Compound & Symmetry & System & Theory & Remark & Result \\
\hline
the gas-phase dissociation Rh(allyl)(CO)⁻ → Rh(CO) + allyl⁻ & - & - & ωB97M-V//ωB97X-D3(BJ) & not checked against measurements; unsure, as CCSD(T) disagrees & dissociation energy at 0 K 3.01 eV \\
TS for the gas-phase reaction of SiCl(CH$_3$)$_3$ with cyclo[OSiH$_2$OSiH$_2$] to give Si(CH$_3$)$_3$(OSiH$_2$OSiH$_2$Cl) & - & singlet path; second reactant: a molecular model of a siloxane ring of two Si; surface modeled: silica & ωB97X-D3(BJ) & - & Si-Cl distance (forming bond) 2.47 Å; Si-Cl Mayer bond order (forming bond) 0.48 \\
bixbyite indium sesquioxide & #206 & manganese on the indium site, charge +1, spin 3/2, on the In site with 6 O at a mean 2.18 Å, about S6 symmetry, nucleus: Mn with 6 O at 1.96 Å, part of the defect and with the most spin & PBEsol on HSE06 geometries & not checked against measurements & quadrupole coupling eQVzz/h of ⁵⁵Mn 9.21 MHz \\
cubic common salt(110) & #225 & 15.8 Å thick slab, stepped cut, 5.60 × 7.92 Å surface cell & r2SCAN meta-GGA & on a k-mesh that may miss the band edges & computed band gap of the slab (with its surface states) 5.78 eV \\
monoclinic HfO2 & P21/c & La on Hf's site next to a vacancy of O, on the O site with 3 Hf neighbours at a mean 2.08 Å, net spin 0 μB at charge +1 and 1 μB at charge 0 & r2SCAN meta-GGA & such barriers missed their lab check, and real ones can be far lower & Marcus capture barrier (electron capture at charge +1) 0.01 eV \\
gaseous CrO & - & name: chromium monoxide & ωB97M-V//ωB97X-D3(BJ) & not checked against measurements & vertical ionization energy 8.04 eV; vertical electron affinity 1.19 eV \\
gaseous NbBr & - & name: niobium monobromide & binary-encounter-Bethe (BEB) theory on Hartree-Fock orbitals with an ωB97M-V threshold & not checked against measurements; Hartree-Fock's electronic state may differ from DFT's & total electron-impact ionization cross section at 50 eV 10.2 Å²; total electron-impact ionization cross section at 70 eV 10.1 Å²; total electron-impact ionization cross section at 100 eV 9.38 Å²; total electron-impact ionization cross section at 200 eV 7.03 Å²; total electron-impact ionization cross section at 500 eV 3.97 Å²; total electron-impact ionization cross section at 1000 eV 2.37 Å² \\
Si(001)-(2×1) surface covered with adsorbed hydrogen & - & band of the twist of GeH2 bonded to two Si (mixed with the wag of GeH2 bonded to two Si; one mode per cell) at the reacting site before the step H* + H* → H2(g) (with one atom from each of two neighbouring top atoms that aren't dimerised (SiH-H and GeH-H); each site atom also has an outer H), 2.4 nm² supercell & DFT (PBEsol) & not checked against measurements; rough, from few k-points & infrared intensity (per cell, summed over both in-plane directions) 230 km/mol \\
SiC & F-43m & recoiling C atom, bonded to 4 Si, 184-atom cell at 0 K, kicked along [-0.08 -1 -0.75], 33° from pointing at a bonded neighbour, on a line that passes 0.5 Å from the C atom 3.0 Å ahead, one trajectory after a recoil of 29.7 eV & PBEsol on r2SCAN geometries & not checked against measurements & energy stored in the relaxed damage 5.76 eV \\
reaction CoF(OH)(g) + e⁻ → CoF⁺(g) + OH(g) + 2e⁻ & - & - & r2SCAN-D4//ωB97X-D3(BJ) & not checked against measurements & thermochemical threshold energy at 0 K 13.10 eV \\
the reaction Si3H8* → SiH3SiH2SiH2* + H* on Si-terminated NiSi2(111) & - & - & optB88-vdW//rev-vdW-DF2 & not checked against measurements & reaction energy (each species adsorbed separately) -0.70 eV \\
BuNH2 adsorbed on α-cristobalite SiO2(101) with 4.9 single silanols per nm² & - & coverage 0.61 per nm², intact & r2SCAN+rVV10 & - & deformation energy of the surface 0.45 eV; deformation energy of the adsorbate 0.02 eV; interaction energy of the deformed adsorbate and surface -1.52 eV; nonlocal dispersion term of the adsorption energy -0.29 eV \\
electron-impact ion-pair formation from gas-phase SiH$_2$ClI giving SiHClI⁺ and H⁻ & - & - & CCSD(T)//ωB97X-D3(BJ) & not checked against measurements & thermochemical threshold energy at 0 K 10.61 eV \\
Pca2_1 Hf$_{0.5}$Zr$_{0.5}$O$_2$(111) ferroelectric capacitor with Ir(111) electrodes under short-circuit boundary conditions & - & 6-cation-plane slab with ordered cations, fcc Ir epitaxially strained to the slab, atomically abrupt contacts, no domain walls, zero of polarization at cubic fluorite & TASK on r2SCAN+rVV10 geometries & the same calculation in HSE06 missed its lab check & electron barrier (interface that the polarization points away from) 2.57 eV; electron barrier (interface that the polarization points toward) 2.71 eV; hole barrier (interface that the polarization points away from) 2.74 eV; hole barrier (interface that the polarization points toward) 2.60 eV \\
reaction GeCl$_2$Br$_2$(g) + e⁻ → GeClBr$_2$⁻(g) + Cl(g) & - & - & B2GP-PLYP-D3(BJ)//ωB97X-D3(BJ) & not checked against measurements & thermochemical threshold energy at 0 K -0.14 eV \\
monoclinic (P21/c) Hf0.5Zr0.5O2 with Sn on 6.25% of the cation sites & - & clamped to the polar phase's (001) plane at +2% biaxial strain, in its own lowest orientation, one quasi-random Hf15Zr15Sn2O64 cell & r2SCAN+rVV10 & - & mean Born effective charge of Sn 4.55 e; mean Born effective charge of Hf 5.17 e; mean Born effective charge of Zr 5.25 e; mean Born effective charge of O -2.58 e \\
the gas-phase dissociation Ir(CO)(NH3)⁺ → Ir(NH3)⁺ + CO & - & - & ωB97M-V//ωB97X-D3(BJ) & not checked against measurements; unsure, as CCSD(T) disagrees & dissociation energy at 0 K 2.63 eV \\
reactant complex of the gas-phase abstraction Ir(MeCp)(cod) + OH → Ir(cyclo[CH2CH2CHCHCH2CHCHCH])(MeCp) + H2O & - & doublet; cod: 1,5-cyclooctadiene & PW6B95-D3(BJ)//ωB97X-D3(BJ) & not checked against measurements & enthalpy at 298 K relative to the separated reactants -63.2 kJ/mol \\
reaction GaCl$_3$(AsH$_3$)(g) + e⁻ → GaCl$_2$(AsH$_3$)⁻(g) + Cl(g) & - & - & ωB97M-V//ωB97X-D3(BJ) & not checked against measurements & thermochemical threshold energy at 0 K 1.34 eV \\
wurtzite Al$_{0.83}$Sc$_{0.17}$N with 16.7% Gd on the cation sublattice & - & no applied stress, one SQS realization with cell contents Al$_{32}$Sc$_8$Gd$_8$N$_{48}$ & HSE06 hybrid DFT & not checked against measurements & lattice constant a 3.314 Å; lattice constant c 5.111 Å \\
the gas-phase dissociation C2HF3 → CF2=CH + F & - & parent molecule: trifluoroethylene & CCSD(T)//ωB97X-D3(BJ) & not checked against measurements & bond dissociation energy at 0 K 5.11 eV \\
interstitial H at the interface between SiO$_2$ and Si$_{0.75}$Ge$_{0.25}$(110) strained to the Si lattice & - & 0.6 Å into the Si0.75Ge0.25 from interface 2, bonded to 1 O at charge +1, bonded to 1 Si at charge -1 & HSE06 hybrid DFT & one site in one model & net spin moment (charge state 0) 1 μB; length of the H atom's shortest bond, to Si (charge state 0) 1.497 Å; intrinsic atomic orbital (IAO) charge of the H atom (charge state 0) -0.11 e; largest Hirshfeld spin of one atom, on Si (charge state 0) 0.41 μB \\
aqueous half-reaction [VO(OH)(H2O)4]⁺ + e⁻ ⇌ [V(OH)3(H2O)3] & - & - & PBE0-D3(BJ)/SMD//B3LYP-D4 with 12 explicit outer waters & the method's mean absolute error on like measurements is 0.19 V & standard reduction potential vs SHE 0.24 V \\
gas-phase reaction AsMe2(NCO) → AsMe2 + NCO & - & - & ωB97M-V//PBE0-D3(BJ) & not checked against measurements & bond dissociation enthalpy at 298 K 337.2 kJ/mol; Gibbs energy of reaction at 298 K and 1 bar 289 kJ/mol; Gibbs energy of reaction at 500 K and 1 bar 255 kJ/mol; Gibbs energy of reaction at 700 K and 1 bar 221 kJ/mol \\